Relaxed structures from a DFT study of a Ga vacancy near the interface of SiO2 on GaN(1-100)

They can include metastable forms and reference structures, such as a clean host or a free molecule. Learned potentials proposed many of the starting structures, and made any amorphous part.

A periodic cell (Ga79H4N80O70Si35, charge -1), relaxed in HSE06:
268
Lattice="12.7344 0 0 0 10.3688 0 -0.7418 0.9081 25.2844" pbc="T T T"
N 7.79 4.533 0.637
N 4.594 4.784 0.648
Ga 1.422 8.037 0.625
N 10.845 9.679 0.634
N 1.506 10.002 0.587
Ga 1.327 2.741 0.728
N 10.985 5.406 0.749
Ga 7.784 2.601 0.815
Ga 4.605 2.829 0.814
N 1.428 4.69 0.759
Ga 7.702 7.931 0.827
Ga 4.566 8.015 0.841
N 4.65 9.973 0.844
Ga 10.947 7.452 0.918
N 7.705 9.9 0.944
Ga 12.503 0.209 1.464
Ga 9.329 5.279 1.629
Ga 2.99 5.434 1.617
Ga 6.202 5.351 1.646
Ga 9.398 0.08 1.689
Ga 2.993 0.261 1.702
N 12.612 2.061 1.682
N 3.025 2.198 1.694
Ga 12.614 5.365 1.673
N -0.036 7.365 1.7
N 2.946 7.381 1.692
N 6.183 2.171 1.795
N 6.12 7.29 1.765
N 9.222 7.258 1.805
Ga 6.172 0.231 1.853
O 9.211 1.976 1.882
Ga 12.532 2.739 3.409
N 12.532 9.929 3.413
Ga 2.977 2.81 3.507
N 6.18 4.75 3.499
N 9.343 4.683 3.495
N 12.558 4.715 3.506
N 2.997 4.773 3.469
Ga 2.951 7.985 3.518
Ga 12.573 7.995 3.495
N 2.978 9.942 3.512
N 9.368 9.903 3.548
Ga 9.367 2.749 3.577
Ga 6.183 2.801 3.587
Ga 9.336 7.95 3.568
Ga 6.157 7.95 3.574
N 6.161 9.907 3.629
Ga 1.36 0.226 4.374
Ga 10.983 0.183 4.397
N 10.963 2.133 4.436
N 1.397 2.169 4.438
Ga 1.395 5.384 4.411
Ga 4.57 5.4 4.409
Ga 7.775 5.375 4.427
Ga 10.963 5.36 4.386
N 10.971 7.319 4.431
Ga 4.548 0.213 4.464
Ga 7.782 0.19 4.466
N 7.767 2.14 4.496
N 4.569 2.167 4.46
N 1.393 7.339 4.473
N 4.542 7.347 4.468
N 7.748 7.321 4.499
Ga 1.385 2.805 6.242
Ga 10.951 2.797 6.249
N 1.383 9.947 6.237
Ga 4.569 2.811 6.272
Ga 7.767 2.8 6.298
N 1.394 4.76 6.261
N 4.575 4.765 6.259
N 7.762 4.752 6.276
N 10.944 4.752 6.25
Ga 1.393 7.995 6.282
Ga 4.551 7.99 6.291
Ga 7.756 7.98 6.306
Ga 10.969 7.974 6.259
N 4.556 9.941 6.291
N 7.766 9.931 6.302
N 10.958 9.928 6.254
N -0.204 2.166 7.176
N 2.977 2.172 7.176
N 6.165 2.169 7.195
N 9.363 2.166 7.206
Ga -0.2 5.4 7.167
Ga 2.976 5.409 7.167
Ga 6.168 5.403 7.173
Ga 9.363 5.394 7.173
N 9.374 7.346 7.188
N -0.183 7.353 7.232
N 2.97 7.361 7.243
N 6.145 7.353 7.21
Ga -0.194 10.58 7.164
Ga 2.96 10.589 7.172
Ga 6.157 10.583 7.175
Ga 9.372 10.58 7.168
Ga -0.216 2.821 8.987
Ga 2.974 2.821 8.984
Ga 6.166 2.824 9.01
Ga 9.346 2.819 9.031
N -0.208 4.777 9.015
N 2.97 4.778 9.004
N 6.168 4.777 9.017
N 9.355 4.768 9.021
Ga 6.144 8.003 9.03
Ga 9.377 8.002 9.002
N -0.196 9.952 9.007
N 2.967 9.957 9.011
N 6.149 9.951 9.007
N 9.356 9.957 9.009
Ga -0.17 8.004 9.066
Ga 2.968 8.014 9.078
N 1.376 2.17 9.876
N 4.572 2.174 9.897
N 10.939 2.191 9.95
Ga 1.382 5.444 9.918
Ga 4.563 5.43 9.899
Ga 7.766 5.395 9.938
Ga 10.94 5.404 9.946
N 7.769 7.349 9.88
Ga 1.387 10.575 9.939
Ga 4.557 10.584 9.924
Ga 7.743 10.614 9.884
Ga 10.951 10.601 9.908
N 7.744 2.2 9.97
N 4.556 7.381 10.013
N 10.962 7.358 9.96
N 1.411 7.39 10.096
Ga 1.375 2.873 11.644
Ga 4.551 2.844 11.685
N 1.368 4.834 11.73
N 4.56 4.799 11.704
Ga 7.775 8.037 11.652
N 7.724 9.98 11.689
N 10.951 9.957 11.727
Ga 7.712 2.829 11.824
Ga 10.938 2.849 11.774
N 7.776 4.771 11.796
N 10.915 4.797 11.797
Ga 10.965 8.012 11.767
N 1.391 9.934 11.766
N 4.537 9.956 11.75
Ga 4.581 8.021 11.864
Ga 1.422 8.015 12.009
N 2.943 2.227 12.532
N 9.339 2.148 12.646
N -0.171 2.157 12.62
N 6.258 7.334 12.627
N 9.33 7.427 12.642
Ga 9.331 10.584 12.597
N 6.09 2.141 12.749
Ga -0.211 5.381 12.739
Ga 2.985 5.408 12.677
Ga 6.148 5.377 12.661
Ga 6.138 10.547 12.679
Ga -0.199 10.558 12.68
Ga 2.961 10.616 12.726
Ga 9.34 5.449 12.757
N -0.23 7.337 12.895
N 3.112 7.368 13.124
H 9.378 2.427 13.626
Si 0.018 2.785 14.243
Si 2.871 2.856 14.171
O -0.173 4.368 14.247
O 2.862 4.441 14.175
O 5.955 4.415 14.191
Si 9.238 8.177 14.248
O 6.118 9.541 14.204
O 9.183 9.769 14.192
H 2.874 10.287 14.208
Si 5.73 2.846 14.343
Si 6.391 7.971 14.265
O -0.239 9.643 14.26
O 9.421 4.993 14.508
Si 12.169 8.098 14.487
O 1.479 2.292 14.78
O 4.249 2.348 14.828
Si 3.65 7.494 14.895
O 7.851 7.601 14.887
O 10.634 7.748 14.915
O 5.228 7.097 14.967
O 11.576 2.03 15.055
O 6.627 2.199 15.485
O 0.224 7.438 15.719
O 3.696 8.932 15.688
O 2.878 6.462 15.861
Si 9.301 4.816 16.09
O 7.848 4.253 16.49
Si 11.344 2.466 16.59
O 10.37 3.726 16.631
Si 7.256 2.812 16.83
O 9.497 6.122 17.012
O 8.325 1.665 17.102
O 0.048 2.871 17.18
Si 0.133 7.636 17.334
Si 3.9 9.199 17.289
O 10.808 1.224 17.469
Si 2.793 6.451 17.488
O 0.451 9.2 17.576
O 2.823 10.354 17.647
O 1.244 6.614 17.921
O 3.597 7.763 17.982
O 5.297 9.626 18.009
O 6.328 3.021 18.113
O 11.472 7.352 18.058
Si 9.374 1.258 18.214
O 3.461 5.162 18.181
Si 10.06 6.667 18.413
Si 1.459 10.07 18.475
Si 0.433 2.614 18.726
O 8.977 10.192 18.738
O 0.791 1.065 18.968
O 1.667 3.534 19.042
O 8.993 7.682 19.062
O 4.136 2.828 19.338
Si 3.117 4.065 19.332
O 9.39 2.391 19.371
Si 5.712 2.576 19.527
O 11.961 3.131 19.642
O 10.274 5.549 19.561
Si 5.635 9.855 19.606
O 1.851 9.14 19.711
O 6.01 1.034 19.819
Si 8.587 9.05 19.786
O 6.98 9.044 20.043
Si 10.64 2.615 20.389
O 4.34 9.532 20.542
O 11.041 1.115 20.824
O 6.302 3.39 20.789
O 3.109 4.67 20.815
O 8.049 5.324 20.943
O 3.275 7.225 20.881
Si 2.919 8.784 20.852
Si 9.669 5.276 21.04
O 9.498 9.321 21.109
O 5.428 5.803 21.3
O 10.173 3.765 21.431
Si 6.659 4.772 21.538
Si 3.825 5.89 21.556
O 12.085 9.12 21.72
Si 10.809 10.131 21.654
O 10.158 6.419 22.085
O 2.074 9.112 22.178
Si 0.589 9.331 22.794
O 6.832 4.622 23.149
O 3.393 5.803 23.117
O 10.532 10.743 23.122
O 0.378 10.917 23.105
Si 9.802 6.799 23.635
O 8.169 6.778 23.726
O 2.692 0.903 23.85
O 8.128 10.494 23.855
O 5.479 11.021 23.908
O 5.601 6.679 24.102
O 0.436 8.475 24.148
Si 6.966 5.853 24.2
O 9.933 8.488 24.234
Si 1.154 1.295 24.284
Si 9.649 10.154 24.29
O 0.875 2.853 24.393
Si 4.024 6.566 24.391
Si 4.093 1.265 24.527
Si 6.947 0.973 24.561
O 7.329 2.517 24.619
O 4.232 2.856 24.568
O 3.507 8.059 24.553
H 6.867 8.535 24.628
N 10.602 5.828 24.69
H 0.548 5.923 25.083

A periodic cell (Ga79H4N80O70Si35, charge -2, net moment 1 μB), relaxed in HSE06:
268
Lattice="12.7344 0 0 0 10.3688 0 -0.7418 0.9081 25.2844" pbc="T T T"
N 10.923 4.85 0.49
N 1.434 10.101 0.485
Ga 1.496 2.875 0.601
N 4.588 4.849 0.636
Ga 1.34 8.108 0.61
N 10.74 9.743 0.642
N 7.722 4.594 0.726
N 1.422 4.796 0.653
Ga 10.919 7.829 0.69
Ga 7.766 8.005 0.702
Ga 12.319 0.535 0.798
Ga 4.637 2.883 0.809
Ga 4.552 8.078 0.797
N 4.601 10.032 0.802
N 7.691 9.966 0.874
Ga 7.822 2.677 1.004
Ga 12.459 5.399 1.47
Ga 9.4 5.283 1.555
Ga 2.975 5.518 1.586
N 12.574 7.373 1.614
Ga 9.345 0.199 1.746
Ga 2.929 0.309 1.652
N 0.033 2.169 1.669
N 3.005 2.259 1.673
Ga 6.2 5.422 1.657
N 9.309 7.264 1.671
N 6.155 7.371 1.68
N 2.911 7.463 1.652
Ga 6.154 0.276 1.81
N 9.341 2.057 1.841
N 6.114 2.209 1.845
N 2.973 4.826 3.43
N 12.512 4.771 3.377
Ga 12.526 8.063 3.421
Ga 9.371 2.782 3.525
Ga 12.499 2.816 3.458
Ga 2.962 2.864 3.491
N 9.346 4.747 3.463
N 6.152 4.8 3.507
Ga 9.348 7.948 3.474
Ga 2.929 8.044 3.486
Ga 6.162 8.001 3.512
N 2.952 10.002 3.475
N 12.517 9.966 3.476
Ga 6.158 2.843 3.611
N 9.34 9.887 3.567
N 6.144 9.951 3.598
Ga 1.347 5.437 4.331
Ga 10.945 5.405 4.345
Ga 1.317 0.246 4.353
Ga 7.773 0.228 4.445
Ga 10.973 0.202 4.372
Ga 4.529 0.254 4.427
N 1.373 2.213 4.403
Ga 4.547 5.45 4.389
Ga 7.776 5.407 4.391
N 10.959 7.346 4.406
N 1.364 7.38 4.42
N 4.534 7.397 4.42
N 7.746 7.352 4.441
N 4.529 2.21 4.464
N 7.749 2.181 4.508
N 10.965 2.169 4.451
Ga 1.366 2.837 6.22
Ga 10.938 2.824 6.245
N 1.367 4.795 6.206
N 4.556 4.802 6.245
N 10.939 4.781 6.227
Ga 1.369 8.028 6.235
Ga 10.953 8.011 6.22
N 1.381 9.98 6.24
Ga 4.549 2.845 6.267
Ga 7.758 2.832 6.289
N 7.756 4.787 6.258
Ga 4.542 8.024 6.251
Ga 7.754 8.01 6.252
N 4.542 9.975 6.267
N 7.747 9.959 6.292
N 10.934 9.96 6.266
Ga 2.949 5.44 7.131
Ga 6.16 5.433 7.146
Ga 12.519 5.43 7.141
Ga -0.208 10.601 7.147
N -0.211 2.192 7.175
N 2.954 2.202 7.164
N 6.148 2.199 7.19
N 9.352 2.192 7.209
Ga 9.357 5.422 7.15
N -0.197 7.381 7.212
N 2.953 7.391 7.21
N 6.138 7.383 7.177
N 9.361 7.372 7.168
Ga 2.949 10.615 7.157
Ga 6.143 10.611 7.152
Ga 9.355 10.603 7.158
Ga -0.222 2.837 8.98
Ga 2.961 2.843 8.968
Ga 6.16 2.846 8.996
Ga 9.344 2.837 9.024
N -0.219 4.796 9.004
N 2.954 4.802 8.982
N 6.166 4.8 9.003
N 9.353 4.788 9.012
Ga -0.182 8.021 9.045
Ga 2.955 8.031 9.048
Ga 6.139 8.022 8.998
Ga 9.368 8.02 8.98
N -0.204 9.969 9.005
N 2.96 9.976 9.004
N 6.139 9.972 8.992
N 9.346 9.975 9.01
N 1.371 2.183 9.873
N 4.563 2.192 9.883
Ga 4.556 5.447 9.871
Ga 7.767 5.412 9.928
Ga 10.931 5.416 9.946
Ga 1.369 5.459 9.906
N 7.76 7.365 9.867
Ga 1.379 10.585 9.931
Ga 4.55 10.6 9.907
Ga 7.733 10.629 9.871
Ga 10.945 10.611 9.905
N 7.737 2.217 9.964
N 10.936 2.204 9.954
N 4.547 7.397 9.989
N 10.952 7.371 9.957
N 1.4 7.404 10.087
Ga 1.38 2.876 11.638
Ga 7.771 8.043 11.64
Ga 4.555 2.854 11.667
N 1.361 4.838 11.726
N 4.562 4.811 11.683
N 4.532 9.966 11.737
N 7.718 9.987 11.68
N 10.949 9.958 11.732
Ga 7.717 2.84 11.81
Ga 10.945 2.851 11.779
N 7.786 4.783 11.801
N 10.908 4.8 11.811
Ga 4.574 8.031 11.839
Ga 10.956 8.01 11.768
N 1.387 9.936 11.766
Ga 1.407 8.015 12.002
N 2.953 2.236 12.527
N -0.157 2.149 12.622
N 9.34 2.152 12.647
Ga 2.985 5.415 12.649
Ga 6.148 5.385 12.646
N 6.25 7.342 12.614
N 9.318 7.429 12.65
Ga 9.325 10.587 12.587
N 6.094 2.148 12.731
Ga -0.201 10.546 12.692
Ga 2.96 10.621 12.717
Ga 6.133 10.552 12.666
Ga -0.215 5.367 12.752
Ga 9.341 5.446 12.802
N -0.244 7.323 12.912
N 3.103 7.37 13.106
H 9.364 2.422 13.63
Si 0.052 2.758 14.248
Si 2.904 2.871 14.162
O 5.987 4.42 14.18
O 2.893 4.455 14.154
Si 9.216 8.188 14.249
O 6.097 9.543 14.193
O 9.162 9.78 14.188
H 2.882 10.303 14.203
Si 5.761 2.851 14.328
O -0.192 4.335 14.258
Si 6.373 7.973 14.253
O -0.223 9.61 14.269
Si 12.146 8.076 14.511
O 9.451 5.048 14.585
O 1.523 2.316 14.796
O 4.28 2.366 14.826
O 5.213 7.086 14.949
Si 3.633 7.478 14.874
O 7.829 7.612 14.891
O 10.601 7.763 14.937
O 11.698 1.894 15.067
O 6.677 2.183 15.443
O 3.678 8.912 15.67
O 2.851 6.447 15.837
O 0.147 7.383 15.765
Si 9.364 4.701 16.148
O 10.338 3.476 16.529
O 7.889 4.179 16.526
Si 11.363 2.27 16.595
Si 7.263 2.741 16.835
O 8.242 1.526 17.162
O -0.011 2.741 17.308
O 9.705 5.818 17.253
Si 3.896 9.159 17.272
O 10.765 1.008 17.395
Si 0.093 7.588 17.383
Si 2.787 6.412 17.467
O 0.403 9.162 17.58
O 2.794 10.29 17.634
O 1.248 6.588 17.924
O 3.639 7.702 17.945
O 5.285 9.631 17.977
O 6.277 2.992 18.069
O 3.407 5.089 18.147
Si 9.359 1.082 18.196
O 11.489 7.295 18.214
Si 1.45 9.98 18.482
Si 10.133 6.518 18.638
O 8.999 10.014 18.744
Si 0.426 2.499 18.845
O 8.9 7.482 19.028
O 0.824 0.959 19.057
O 1.65 3.454 19.125
O 9.443 2.226 19.331
O 4.16 2.833 19.412
Si 3.101 4.039 19.356
Si 5.746 2.58 19.531
Si 5.636 9.858 19.574
O 1.867 8.993 19.658
O 6.055 1.029 19.799
O 11.966 2.902 19.825
Si 8.548 8.863 19.765
O 10.438 5.629 19.973
O 6.939 8.976 19.999
Si 10.593 2.369 20.474
O 4.32 9.589 20.492
O 6.418 3.416 20.74
O 3.112 4.718 20.805
Si 2.939 8.783 20.833
O 3.373 7.253 20.899
O 10.85 0.873 20.975
O 9.471 8.996 21.088
O 8.182 5.327 21.157
O 5.492 5.798 21.205
Si 9.783 5.094 21.384
O 10.083 3.495 21.498
Si 3.905 5.9 21.539
Si 6.715 4.786 21.56
O -0.623 8.977 21.706
Si 10.716 9.82 21.745
O 2.078 9.152 22.124
O 10.367 5.756 22.75
Si 0.593 9.318 22.767
O 0.335 10.916 23.028
O 3.507 5.815 23.105
O 6.713 4.669 23.166
O 10.418 10.188 23.251
O 2.675 0.893 23.759
O 8.256 0.882 23.776
O 5.454 11.102 23.867
O 8.3 6.556 23.951
O 5.664 6.788 24.132
O 0.563 8.491 24.139
Si 1.148 1.327 24.172
Si 9.914 6.45 24.197
Si 9.816 0.891 24.265
O 0.927 2.905 24.299
Si 6.937 5.821 24.288
O 10.446 7.945 24.334
Si 4.076 6.624 24.384
Si 4.047 1.317 24.479
O 10.783 2.149 24.457
O 4.045 2.909 24.534
O 3.521 8.105 24.511
H 7.102 8.715 24.467
Si 6.879 1.218 24.553
O 6.853 2.783 24.705
H 0.683 6.088 24.991

A periodic cell (Ga79H4N80O70Si35, charge -3), relaxed in HSE06:
268
Lattice="12.7344 0 0 0 10.3688 0 -0.7418 0.9081 25.2844" pbc="T T T"
N 10.9 4.879 0.478
N 1.438 10.084 0.466
N 4.589 4.851 0.634
Ga 1.324 8.117 0.612
N 10.747 9.764 0.626
Ga 1.441 2.84 0.664
N 7.718 4.598 0.72
N 1.429 4.79 0.661
Ga 10.932 7.844 0.699
Ga 7.762 8.004 0.711
Ga 12.275 0.683 0.756
Ga 4.631 2.879 0.806
Ga 4.539 8.084 0.801
N 4.595 10.034 0.8
N 7.686 9.961 0.874
Ga 7.818 2.673 0.991
Ga 12.457 5.352 1.467
Ga 2.896 0.321 1.644
Ga 9.397 5.291 1.555
Ga 2.964 5.509 1.586
N 12.571 7.354 1.619
Ga 9.351 0.196 1.74
N 0.013 2.198 1.652
N 3.039 2.26 1.675
Ga 6.194 5.42 1.656
N 9.308 7.274 1.676
N 6.147 7.369 1.684
N 2.907 7.456 1.654
Ga 6.147 0.277 1.805
N 9.313 2.046 1.848
N 6.121 2.209 1.836
Ga 12.513 2.762 3.374
N 2.976 4.816 3.435
N 12.515 4.756 3.387
Ga 12.527 8.035 3.431
Ga 2.954 2.847 3.485
Ga 9.384 2.773 3.519
N 9.344 4.741 3.462
N 6.153 4.796 3.508
Ga 9.351 7.944 3.478
Ga 2.922 8.04 3.482
Ga 6.159 8 3.511
N 2.948 9.995 3.474
Ga 6.161 2.836 3.603
N 6.143 9.95 3.597
N 9.339 9.881 3.57
N 12.513 9.91 3.566
Ga 1.313 0.25 4.35
Ga 1.344 5.415 4.326
Ga 10.954 5.384 4.339
Ga 7.774 0.228 4.437
Ga 10.972 0.196 4.38
Ga 4.522 0.252 4.419
N 1.385 2.206 4.428
Ga 4.544 5.444 4.384
Ga 7.778 5.402 4.386
N 7.742 7.347 4.444
N 10.949 7.324 4.417
N 1.373 7.357 4.43
N 4.534 7.393 4.424
N 4.537 2.205 4.468
N 7.751 2.179 4.511
N 10.971 2.158 4.45
Ga 1.369 2.829 6.218
Ga 10.947 2.814 6.231
N 1.37 4.789 6.22
N 10.939 4.771 6.235
Ga 1.37 8.025 6.23
Ga 4.54 8.022 6.248
Ga 7.754 8.007 6.249
Ga 10.953 8.008 6.216
Ga 4.551 2.841 6.263
Ga 7.761 2.828 6.286
N 4.558 4.799 6.25
N 7.757 4.784 6.263
N 1.389 9.972 6.259
N 4.543 9.972 6.27
N 7.747 9.956 6.295
N 10.926 9.952 6.288
Ga 2.949 5.436 7.129
Ga 6.161 5.431 7.142
Ga 9.361 5.417 7.145
Ga 12.521 5.425 7.137
Ga -0.206 10.594 7.142
Ga 6.143 10.61 7.147
N -0.209 2.185 7.183
N 2.962 2.2 7.177
N 6.151 2.198 7.197
N 9.353 2.19 7.214
N -0.196 7.375 7.217
N 2.956 7.387 7.218
N 6.138 7.381 7.182
N 9.359 7.368 7.174
Ga 2.952 10.614 7.158
Ga 9.351 10.602 7.161
Ga -0.22 2.835 8.977
Ga 2.964 2.843 8.969
Ga 6.162 2.846 8.995
Ga 9.346 2.837 9.021
N -0.217 4.794 9.011
N 2.957 4.802 8.991
N 6.167 4.8 9.008
N 9.354 4.787 9.018
Ga -0.182 8.02 9.04
Ga 2.957 8.031 9.046
Ga 6.14 8.023 8.996
Ga 9.368 8.02 8.977
N -0.203 9.967 9.013
N 2.964 9.975 9.014
N 6.141 9.972 8.998
N 9.343 9.973 9.021
N 1.374 2.183 9.879
N 4.567 2.193 9.892
Ga 4.558 5.449 9.871
Ga 7.768 5.413 9.925
Ga 10.933 5.416 9.944
Ga 1.37 5.459 9.905
N 7.76 7.366 9.873
Ga 1.38 10.585 9.929
Ga 4.552 10.601 9.909
Ga 7.732 10.63 9.873
Ga 10.946 10.611 9.903
N 7.739 2.218 9.97
N 10.937 2.203 9.96
N 4.549 7.398 9.995
N 10.953 7.371 9.962
N 1.402 7.403 10.092
Ga 1.382 2.877 11.638
Ga 7.771 8.046 11.64
Ga 4.557 2.857 11.669
N 1.362 4.84 11.731
N 4.564 4.814 11.688
N 4.535 9.969 11.745
N 7.718 9.99 11.687
N 10.95 9.96 11.738
Ga 7.719 2.842 11.81
Ga 10.946 2.853 11.778
N 7.787 4.786 11.805
N 10.909 4.801 11.815
Ga 4.577 8.034 11.839
Ga 10.957 8.012 11.766
N 1.389 9.938 11.771
Ga 1.406 8.017 11.997
N 2.955 2.24 12.533
N -0.155 2.151 12.626
Ga 2.986 5.418 12.65
Ga 6.15 5.388 12.646
N 6.252 7.346 12.62
Ga 9.326 10.59 12.588
N 6.096 2.153 12.739
N 9.341 2.155 12.652
N 9.319 7.432 12.654
Ga -0.2 10.547 12.692
Ga 2.961 10.623 12.718
Ga 6.135 10.556 12.671
Ga -0.214 5.368 12.753
Ga 9.342 5.449 12.799
N -0.243 7.325 12.916
N 3.107 7.373 13.112
H 9.365 2.425 13.634
Si 0.054 2.761 14.25
Si 2.906 2.876 14.165
O 5.988 4.427 14.186
O 2.895 4.46 14.159
O 6.101 9.548 14.201
O 9.165 9.784 14.192
H 2.882 10.311 14.206
Si 5.763 2.857 14.33
O -0.193 4.337 14.263
Si 6.375 7.978 14.257
Si 9.218 8.191 14.251
O -0.223 9.613 14.273
Si 12.148 8.078 14.511
O 9.449 5.053 14.585
O 1.525 2.323 14.802
O 4.282 2.373 14.832
Si 3.636 7.481 14.874
O 7.832 7.618 14.896
O 10.602 7.766 14.941
O 5.216 7.093 14.958
O 11.705 1.893 15.071
O 6.678 2.193 15.449
O 3.677 8.915 15.671
O 2.853 6.451 15.839
O 0.149 7.387 15.766
Si 9.365 4.705 16.146
O 10.332 3.472 16.521
O 7.889 4.192 16.532
Si 11.363 2.272 16.596
Si 7.264 2.753 16.84
O 8.246 1.541 17.163
O 9.721 5.818 17.249
O -0.016 2.749 17.313
Si 3.898 9.163 17.273
O 10.765 1.01 17.395
Si 0.095 7.593 17.385
Si 2.789 6.415 17.469
O 0.411 9.166 17.58
O 2.798 10.296 17.634
O 1.249 6.592 17.925
O 3.641 7.706 17.945
O 5.289 9.631 17.975
O 6.276 3 18.072
O 3.41 5.093 18.148
Si 9.359 1.092 18.199
O 11.491 7.304 18.214
Si 1.455 9.985 18.486
Si 10.135 6.524 18.637
O 8.987 10.024 18.737
Si 0.425 2.505 18.848
O 8.895 7.49 19.003
O 0.826 0.965 19.053
O 1.654 3.458 19.116
O 9.449 2.24 19.328
O 4.161 2.837 19.413
Si 3.102 4.043 19.36
Si 5.747 2.583 19.535
Si 5.638 9.859 19.575
O 1.875 8.998 19.657
O 6.057 1.031 19.791
O 11.971 2.909 19.831
Si 8.551 8.866 19.757
O 10.433 5.641 19.971
O 6.941 8.976 19.997
Si 10.595 2.376 20.48
O 4.323 9.592 20.49
O 6.421 3.414 20.742
O 3.105 4.723 20.805
Si 2.943 8.782 20.839
O 3.384 7.253 20.883
O 10.848 0.872 20.954
O 8.177 5.329 21.148
O 9.489 8.988 21.064
O 5.487 5.789 21.201
Si 9.778 5.107 21.389
O 10.082 3.508 21.492
Si 3.902 5.902 21.544
Si 6.714 4.785 21.567
O -0.608 8.983 21.688
Si 10.729 9.818 21.733
O 2.083 9.142 22.126
O 10.361 5.78 22.743
Si 0.595 9.321 22.773
O 0.347 10.92 23.016
O 3.493 5.826 23.103
O 6.712 4.665 23.167
O 10.419 10.178 23.23
O 2.685 0.904 23.738
O 8.234 11.187 23.755
O 8.287 6.564 23.924
O 5.452 11.096 23.862
O 5.654 6.781 24.111
O 0.553 8.483 24.133
Si 9.798 0.873 24.245
Si 1.154 1.324 24.181
Si 9.899 6.475 24.199
O 0.94 2.9 24.322
Si 6.933 5.826 24.287
O 10.424 7.971 24.326
O 10.72 2.162 24.369
Si 4.069 6.627 24.39
Si 6.879 1.201 24.548
Si 4.047 1.317 24.479
O 4.078 2.91 24.528
O 3.523 8.111 24.509
H 7.08 8.692 24.479
O 6.896 2.767 24.688
H 0.693 6.068 24.994
